At the HISS level, TiWB2 in Amm2, No. 38 shows a N(E) within ~0.4 eV of EF of 0.161 states/eV per atom.

At the vdW-DF2 level, Ti8N3O2 in C2/m (remark: doubtful: it includes the strain energy of another functional's geometry) shows an E_form of -1.60 eV atom⁻¹.

According to MACE-MPA-0 (machine-learned potential), a neutral O vacancy in CsPdO6I in P312 (27-atom cell, from the pure elements) has a defect formation energy of 1.34 eV.

At the HSEsol level, Ti substituting for Zr in Sr2ZrAlO6 in Fm-3m (1 in 4) (remark: doubtful: the cells may be in different spin or electronic states, so their differences needn't come from the stated change) shows a N(E) within ~0.4 eV of EF of 0.227 states/eV per atom.

At the r²SCAN level, Ga_{Mg} in Ca3MgO4 in Cmmm, No. 65 (1 in 4) shows a lattice parameter along the a axis of 6.620 angstrom, a lattice parameter b of 9.378 angstrom, a lattice constant c of 3.343 angstrom, an average distance from the dopant site to its 6 nearest neighbors of 2.428 angstrom and a ΔV/V (per-atom volumes) of 2.048 %.

According to r²SCAN, a (100) slab of Ir3Rh in I4/mmm, No. 139 (7.6 Å film) has a γ_surf of 3.11 J m⁻².

According to HSE, a (101) slab of MgLa4Cu in P4/mmm, No. 123 (10.6 Å film) (remark: doubtful: it includes the strain energy of another functional's geometry) has a γ_surf of 0.85 J m⁻².

According to r2SCAN+SOC, MgAuIn in F-43m, No. 216 has an average volume per atom of 22.2 A^3/atom.